{"compound": "rhombohedral MgFeO2", "space_group": "R-3m, #166", "system": "uniaxial ε_[1-100] = +3%, ε⊥ = 0", "method": "LDA", "magnetization M [μ_B/atom]": 1.00}
{"compound": "hexagonal Co2Al5", "space_group": "P6_3/mmc, #194", "method": "PBEsol", "lattice constant a [Å]": 7.609, "cell length c [Å]": 7.522, "density [g cm⁻³]": 4.452, "average distance from each atom to its closest neighbor [Å]": 2.365, "shortest bond length from Al to its first coordination sphere [Å]": 2.322, "longest Al–neighbour distance in the first coordination sphere [Å]": 3.059, "experiment": "a = 7.656, c = 7.593 Å (D8_11), density 4.329 g/cm³ (X-ray)"}